First-principles data

Formula, Case, Theory, Remark, "Electron affinity (from the bulk band edge, mean of both faces) [eV]"
freestanding (001)-oriented monoclinic ZrO2 (P21/c) thin film with a thickness of 6 cation layers, with 2 NH3 taken up on each face per 27 Å² cell, one-shot HSE06 on r2SCAN+rVV10 orbitals and geometries, not checked against measurements; sensitive to the arrangement of H; the k-mesh can miss a band edge, 0.08
Pca2_1 Hf0.5Zr0.5O2 (010) slab in vacuum (6 cation layers), "polar axis c, Hf and Zr in alternate planes, with 2 NH3 taken up on each face per 27 Å² cell", HSE06 on r2SCAN+rVV10 geometries, not checked against measurements; sensitive to the arrangement of H; the k-mesh can miss a band edge, -0.53
"t-HfO2 (001) slab in vacuum (P42/nmc, 6 cation layers)", "indexed on a 3.6 × 3.6 × 5.2 Å cell, at -3% biaxial strain, bare", r2SCAN+rVV10, not checked against measurements; the k-mesh can miss a band edge, 3.17
free-standing rutile (P42/mnm) TiO2(001) slab with 10 cation layers, "2×2 cell, with 2 × (O replaced by 2 F) on each face per 84 Å² cell", one-shot HSE06 on r2SCAN+rVV10 orbitals and geometries, not checked against measurements; one-shot gaps come out too wide in this compound; the k-mesh can miss a band edge, 4.46
"free-standing α-Al2O3(01-12) thin film (corundum, R-3c, 8 cation layers)", "indexed on a 4.8 × 4.8 × 13.0 Å cell, with 3 H2O taken up on each face per 24 Å² cell", r2SCAN+rVV10, not checked against measurements; some molecules are loosely bound and turn easily; sensitive to the arrangement of H; the k-mesh can miss a band edge, -0.90
"free-standing rs-AlN(110) (bulk space group Fm-3m, thickness of 7 cation layers)", bare, HSE06 on r2SCAN+rVV10 geometries, not checked against measurements; the k-mesh can miss a band edge, -0.12